{"formula": "rearranged form of amorphous Al2O3 with F, then modified (O replaced by 2 F: 0.9 per nm²)", "case": "recoil ejection of AlF from the surface, kick along the outward normal to the group AlF as a whole with ligands that it shared with its neighbours, which has 3 Al-O, 1 Al-F and 1 F-Al bonds to the surface and whose Al lies 3.95 Å below the highest atom, 1.11 nm² cell at 0 K, one trajectory after a recoil of 27.5 eV", "xc": "r2SCAN molecular dynamics", "remark": "a learned potential made the glass", "normal kinetic energy of AlF at 5.09 fs [eV]": 24.77, "normal kinetic energy of AlF at 10.61 fs [eV]": 18.89, "normal kinetic energy of AlF at 16.87 fs [eV]": 12.31, "normal kinetic energy of AlF at 23.86 fs [eV]": 8.23, "normal kinetic energy of AlF at 33.2 fs [eV]": 5.97, "normal kinetic energy of AlF at 43.93 fs [eV]": 4.79}